Computed values

Task: estimate the HSE06-D3(BJ)//r2SCAN+rVV10 result for the reaction O-H* + Ru(tmm)(CO)3 → O-Ru(CO)3(tmm·H)* (Ru(tmm)(CO)3 = tricarbonyl(trimethylenemethane)ruthenium) at a full inhibitor layer of HCOOH (bound by HCOOH + OH* → CHO2* + H2O; 1.4 per nm²), less one molecule per cell, on model SiOCH: methylated a-SiO$_2$, 2.8 Si-CH$_3$ nm⁻², 1.4 OH nm⁻² (1.45 nm² cell) (remark: not checked against measurements; one patch of a glass that a learned potential made; the slab may have a lower form).
Answer: ΔE$_{TS}$ (vs. separated reactants) 2.15 eV, activation barrier relative to the adsorbed state 2.74 eV, change in transition-state energy on inhibition, inhibited minus uninhibited, most favourable site on each surface 1.71 eV and ΔE$_{rxn}$ (separated reactants → adsorbed products) 1.15 eV

Task: estimate the r2SCAN+rVV10//rev-vdW-DF2 result for AlCl₂ on the (111) surface of rhodium (remark: the same calculation in rev-vdW-DF2 missed its lab check; some starts fell apart, so it may be short-lived; the slab's lower magnetic state isn't used).
Answer: E$_{form}$ (ref. Al(s), HCl(g), H$_2$(g)) -4.37 eV

Task: estimate the RPBE//rev-vdW-DF2 result for the reaction CH3OH* → CH3O* + H* on Mo(110) precovered with 2.3 (Cp) per nm² (1.75 nm² cell) (remark: not checked against measurements).
Answer: reaction energy for separately adsorbed reactants and products -1.26 eV

Task: estimate the r2SCAN-D4//ωB97X-D3(BJ) result for the reactant complex of the gas-phase oxidative addition Ir(acac) + HCl → IrH(acac)Cl (singlet; acac: acetylacetonate) (remark: not checked against measurements).
Answer: 298 K enthalpy referenced to the isolated reactants -91.6 kJ/mol

Q: What does rev-vdW-DF2 give for the reaction SiH3CH2CHCH2* → CH2CHCH2* + SiH3* on Si-terminated CoSi2(111)?
A: The d(C–Si) at the transition state for the bond being cleaved is 2.38 Å, the magnitude of the imaginary vibrational wavenumber at the saddle point, slab kept rigid is 219 cm⁻¹, the q$_{ads}$(TS), net Bader charge is -0.74 e and the ZPE correction to the forward barrier is -0.06 eV.

Q: What does harmonic transition-state theory on rev-vdW-DF2 give for the reaction Sc(Me-amd)2* → Sc(Me-amd)* + Me-amd* on Al/Sc-terminated Al3Sc(111) (Me-amd: N,N'-dimethylacetamidinate) (remark: this method missed its lab check on barriers)?
A: The lg(k$_{fwd}$/s⁻¹) at 200 °C is 0.4, the lg(k$_{fwd}$/s⁻¹) at 300 °C is 2.4, the lg(k$_{fwd}$/s⁻¹) at 400 °C is 3.8 and the log10 k$_b$ (s⁻¹ per site, unit coverages) at 300 °C is 8.2.

Q: What does DFT (r2SCAN) give for a free-standing 0.68 nm thick (110) film of WSi2 (I4/mmm) (3 atomic layers, with 5.6 O atoms/nm² adsorbed in an ordered layer on the top face)?
A: The density of states at the Fermi energy per conductor atom is 0.671 states/(eV atom).

Task: estimate the DFT (LDA) result for wurtzite AlN doped with 50% Er on the cation sites (stress-free, one quasi-random Al24Er24N48 cell) (remark: the same calculation in r2SCAN+rVV10 missed its lab check).
Answer: kt2 (electromechanical coupling) 26.2 %

Task: estimate the transition-state theory with Eckart tunneling on PW6B95-D3(BJ)//ωB97X-D3(BJ) result for the gas-phase abstraction reaction of H atoms with RhCl(CO)$_2$ to give Rh(CO)$_2$ and HCl (remark: not checked against measurements; in ωB97M-V at 300 °C it's limited by collisions, so only an upper bound; part of the path wasn't followed, so the barrier may be higher; overstated, as the saddle lies below the reactants).
Answer: log10 of the bimolecular rate constant in cm³/(molecule·s) at 100 °C (high-pressure limit) -8.7, log10 of the bimolecular rate constant in cm³/(molecule·s) at 200 °C (high-pressure limit) -8.6, log10 of the bimolecular rate constant in cm³/(molecule·s) at 300 °C (high-pressure limit) -8.6 and log10 of the bimolecular rate constant in cm³/(molecule·s) at 400 °C (high-pressure limit) -8.5

Task: estimate the hybrid DFT (HSE06) result for the point defect H$_\text{i}$ in hexagonal La$_2$O$_3$ (charge 0, spin 1/2, about D3d symmetry, nucleus: O with 4 La at 2.35 to 2.44 Å and 1 H at 2.47 Å, 2.47 Å from the atom with the most spin, mean of 6 alike) (remark: this charge is never the stable one).
Answer: isotropic ¹⁷O HFCC -11.8 MHz, oxygen-17 anisotropic hyperfine constant b, defined by A∥ = a + 2b -9.56 MHz, ¹⁷O quadrupole coupling constant -0.47 MHz, electric field gradient asymmetry parameter 0.63, N↑ − N↓ in the atom's Voronoi cell 0.053 electrons and PAW-sphere s spin population of the atom 0.002 electrons

Task: estimate the optB88-vdW//rev-vdW-DF2 result for the reaction Ni(iPr-dad)2(g) + 1/2 Si2Cl6(g) + 3/2 H2(g) → NiSi(s) + 4 CH3C(CH2)NH2(g) + 2 C2H2(g) + 3 HCl(g) (iPr-dad: 1,4-diisopropyl-1,4-diazabutadiene) (remark: this method missed its lab check, putting depositions too far uphill).
Answer: electronic energy of reaction 7.75 eV, reaction free energy ΔG(T = 200 °C, p$_i$ = 1 bar for each gas) 2.26 eV, reaction free energy ΔG(T = 300 °C, p$_i$ = 1 bar for each gas) 1.19 eV and reaction free energy ΔG(T = 400 °C, p$_i$ = 1 bar for each gas) 0.13 eV

Task: estimate the r2SCAN+rVV10 result for the reaction BuCCH → C6H9* + H* (by C-H scission; BuCCH = 1-hexyne) on amorphous HfO$_2$ with 6.7×10¹⁴ OH/cm² (1.19 nm² cell) (remark: one patch of a glass that a learned potential made).
Answer: length of the new H-O bond in the product 0.97 Å and length of the new C-Hf bond in the product 2.25 Å

Task: estimate the DFT (r2SCAN) result for an O atom (neighbours Ga at 1.86 Å (which has 4 O), Ga at 1.99 Å (4 O), Zn at 2.00 Å (4 O), In at 2.38 Å (5 O); 2.38 Å from the defect) at an O vacancy holding one H (charge +1; as H on metal; the missing O was bonded to 2 In and 1 Ga; nearest metals Ga at 1.8 Å, In at 2.1 Å, In at 2.2 Å, Ga at 3.1 Å and Ga at 3.2 Å) in amorphous InGaZnO_x (In/Ga/Zn molar ratio 1/3/2) (remark: not checked against measurements; a learned potential made the glass; without the cell's charged background, about 0.2 eV higher per unit of positive charge; with the core hole its sign may differ).
Answer: O 1s binding energy shift without final-state effects, relative to the O average in the defect-free film 0.78 eV and ΔE$_B$(O 1s, initial state) with respect to the same site in the defect-free cell 0.60 eV

Task: estimate the optB88-vdW//rev-vdW-DF2 result for Ru(tmm)(CO)2 adsorbed on Ru(0001) precovered with 9.8 O per nm² (1.02 nm² cell, tmm: trimethylenemethane) (remark: the same calculation in rev-vdW-DF2 missed its lab check on clean surfaces).
Answer: formation energy relative to Ru(s), CH$_4$(g), H$_2$O(g) and H$_2$(g) 6.64 eV and weakening of adsorption relative to the clean surface (positive if weaker) 1.42 eV

Q: What does DFT (r2SCAN) give for the Al$_\text{Ga}$-Sn$_\text{In}$ associate in InGaZnO$_4$ (P2/m) (Ga and Zn ordered in rows, charge +1, on the In site with 6 O at 2.17 to 2.23 Å) (remark: such values missed their lab check)?
A: The O 1s binding energy shift relative to defect-free bulk in the initial-state approximation (single atom 0.9 Å from the defect centre) is 0.46 eV, the O 1s binding energy shift relative to defect-free bulk in the initial-state approximation (single atom 2.0 Å from the defect centre) is -0.01 eV, the O 1s binding-energy shift from the defect-free crystal in the initial-state approximation (average of 2 atoms 2.5 Å from the defect center) is 0.68 eV, the O 1s binding-energy shift from the defect-free crystal in the initial-state approximation (average of 2 atoms 2.9 Å from the defect center) is 0.01 eV, the O 1s binding-energy shift from the defect-free crystal in the initial-state approximation (average of 2 atoms 3.0 Å from the defect center) is 0.69 eV and the O 1s binding energy shift relative to defect-free bulk in the initial-state approximation (single atom 3.7 Å from the defect centre) is 0.30 eV.

Q: What does scalar-relativistic ωB97M-V give for the phosphorus–bismuth neutral-atom pair in isolation (lowest electronic state found, classical scattering by the repulsive part of the potential, by centre-of-mass energy) (remark: not checked against measurements)?
A: The σ$_{MT}$(E = 100 eV) is 4.51 Å², the σ$_{MT}$(E = 300 eV) is 2.75 Å², the σ$_{MT}$(E = 1000 eV) is 1.46 Å² and the σ$_{MT}$(E = 3000 eV) is 0.735 Å².

Task: estimate the HISS result for oxygen vacancy with incorporated hydrogen near the interface between amorphous HfO$_2$ and the amorphous InGaZn$_4$O$_7$ beneath it (0.6 Å into the amorphous InGaZn4O7 from interface 1) (remark: one site in one model; shallow levels aren't counted; the passivant doesn't stay bonded at the defect; a nearby site is lower; a lower state of another sort isn't counted; includes a wider rearrangement of the stack; its depth differs with its charge).
Answer: thermodynamically stable charge state for all Fermi levels in the gap of amorphous InGaZn$_4$O$_7$ 3 e

Task: estimate the rev-vdW-DF2 result for the reaction MoCp2(NH)* → MoCp2* + NH* on Mo/N-terminated β-Mo2N(001) (remark: the barrier may be far too high, as the path may not begin at the reactant's lowest pose).
Answer: d(Mo–N) at the transition state for the bond being cleaved 2.58 Å, magnitude of the imaginary vibrational wavenumber at the saddle point, slab kept rigid 267 cm⁻¹, q$_{ads}$(TS), net Bader charge -1.35 e and ZPE correction to the forward barrier -0.03 eV

Q: What does r2SCAN with semicore states give for the 18 In atoms in amorphous InGaZnO_x (In/Ga/Zn molar ratio 1/1/2) (defect-free, quenched sample 4) (remark: such values missed their lab check, which had only other elements; a learned potential made the glass)?
A: The ¹¹⁵In C_Q magnitude averaged over all sites is 218 MHz, the site-averaged magnitude of the ¹¹⁵In NMR quadrupolar coupling C_Q (7 sites with 5 O in the first coordination shell) is 265 MHz and the site-averaged magnitude of the ¹¹⁵In NMR quadrupolar coupling C_Q (9 sites with 6 O in the first coordination shell) is 186 MHz.

Q: What does B2GP-PLYP-D3(BJ)//ωB97X-D3(BJ) give for the gas-phase dissociative ionization e⁻ + GaMe(OEt) → GaMe⁺ + OEt + 2 e⁻ (remark: not checked against measurements; a structure keeps a stray imaginary mode)?
A: The thermochemical onset at 0 K is 10.13 eV.

Task: estimate the ωB97M-V//ωB97X-D3(BJ) result for the gas-phase dissociation CH2tBu → Me2C=CH2 + CH3 (parent molecule: neopentyl radical) (remark: not checked against measurements).
Answer: energy required to break the bond at T = 0 K 0.83 eV

Task: estimate the DFT (r2SCAN) result for the Ru(0001)/bcc Ta(110) CSL heterointerface containing C (one solute atom per 0.76 nm², matched at 6:5 surface cells, rotated by 19.5°, Ta strained by 0.2% and -1.8%) (remark: not checked against measurements; an idealized interface, with no sites tried inside the Ta; the conductor would break within itself first).
Answer: ΔE$_{FS}$ of an interstitial solute, bulk Ru site to Ru fracture surface (negative if bound) -1.70 eV

Q: What does ωB97M-V/C-PCM//B3LYP-D4 with no outer waters and a literature proton hydration energy give for the acid ionization CH$_3$N$_4$⁺(aq) ⇌ H⁺(aq) + CH$_2$N$_4$(aq) (ligand, in any protonation state: tetrazolate) (remark: the same calculation in ωB97M-V/SMD missed its lab check)?
A: The dissociation constant (pKa, 25 °C) is -8.8.

Q: What does transition-state theory on r2SCAN+rVV10 give for the reaction HfCl4 → HfCl4 (which only trades Cl with the surface, and is left with no bond to it) on Cl-passivated Si(100)-2×1 with each dimer atom bonded to one Cl (1.18 nm² cell, gas at 10 Pa) (remark: this method missed its lab check on sticking probabilities; a product has no bond to the surface, and might desorb; the product can fall back, so it assumes a further step that takes 1 s)?
A: The lg(r$_{net}$ / s⁻¹) per site, competing pathways excluded, T = 150 °C is -9.4, the lg(r$_{net}$ / s⁻¹) per site, competing pathways excluded, T = 250 °C is -9.9, the lg(r$_{net}$ / s⁻¹) per site, competing pathways excluded, T = 350 °C is -10.3 and the lg(r$_{net}$ / s⁻¹) per site, competing pathways excluded, T = 450 °C is -10.5.